First-principles data

[PET-OMAD-S (machine-learned potential)] tantalum monohydride (Cccm): mean atomic volume = 10.0 Å³/atom
[SCAN0] Zn3SnSe4 (I-42m): calculated VBM–CBM gap = 2.00 eV
[GW (G₀W₀@r2SCAN)] n = 2 Ruddlesden–Popper Sr3Ti2O7: calculated VBM–CBM gap = 3.76 eV; vs lab value: band gap = 3.2 eV (layered perovskite)
[HSE06] Ca2MgO3 (P-3m1) (remark: without LO-TO splitting): highest-frequency Γ mode without LO–TO splitting = 574 cm^-1
[TM] rutile molybdenum(IV) oxide (P42/mnm): density of states N(E) averaged over approximately E_F ± 0.2 eV = 0.224 states/eV per atom, degree of spin polarisation around E_F = 92.76 %, largest local spin magnetic moment μ_spin = 1.806 μB
[SevenNet-l3i5 (machine-learned potential)] AgCuF6 (P312) (remark: without LO-TO splitting): highest-frequency Γ mode without LO–TO splitting = 403 cm^-1
[r2SCAN] Sc4Te3SeS3 (C2): mean bond length between the Sc site and its 7 nearest neighbours = 2.826 Å
[r2SCAN] NaLaRuH6 (F-43m), +4.5% shear, axes [001] and [110]: static k value = 11.9
[GFN1-xTB (tight binding)] 4H-carborundum (P63mc), -1% equibiaxial strain in (11-20): elastic strain energy = 3.255 meV per atom, mean in-plane normal stress in the tension-positive convention = -4.659 GPa
[AM05] HfAuAl (F-43m): reciprocal of the direction-averaged inverse hole effective mass = 1.023 mₑ
[LDA] LaRuNAs (P4/nmm): density of states N(E) averaged over approximately E_F ± 0.2 eV = 0.416 states/eV per atom
[HSE06+D3(BJ)] LaHCl2 (R3m): calculated VBM–CBM gap = 5.60 eV
[DD-RSH-CAM] α-RbN3 (I4/mcm): calculated smallest valence-to-conduction band gap at the same k-point = 7.913 eV
[HSE06] HfFeIrGa (F-43m): calculated smallest valence-to-conduction band gap at the same k-point = 1.117 eV, Voigt–Reuss–Hill shear modulus = 127.8 GPa, Young's modulus (Voigt–Reuss–Hill average) = 320.2 GPa, elastic constant C11 = 353.6 GPa, elastic constant C12 = 147.2 GPa, elastic constant C44 = 147.4 GPa
[RPA@r2SCAN] titanium(II) sulfide (P-6m2): formation energy per atom = -1.68 eV per atom; vs lab value: TiS (P63/mmc): formation enthalpy = -65 kcal/mol (298 K)
[r2SCAN] MgZnAl (Imma): density of states N(E) averaged over approximately E_F ± 0.2 eV = 0.354 states/eV per atom, ħω_p (directional average) = 7.638 eV, direction-averaged ρλ = 9.347 10⁻¹⁶ Ω m²